First-principles data

r²SCAN run on GeIn₂Te₄, point defect As_Te (3-fold site) in a sheet, 1-in-16 replacement finished: near-Fermi-level density of states (DOS, window half-width ≈ 0.4 eV) = 0.257 states/eV per atom
PET-OMat-S (machine-learned potential) run on trigonal CaZn₂Sb₂(11-20) surface (space group P-3m1), slab thickness = 8.8 Å finished: E_surf = 0.41 J m⁻²
PBEsol run on trigonal TaWMoP₃(11-20) surface (space group P3m1), slab thickness = 9.7 Å finished: near-Fermi-level density of states (DOS, window half-width ≈ 0.2 eV) = 0.674 states/eV per atom
PBE+D3(BJ) run on ilmenite MgSnO₃, point defect Sb_Mg, 1-in-8 replacement (remark: doubtful: it includes the strain energy of another functional's geometry) finished: substitution energy = 5.81 eV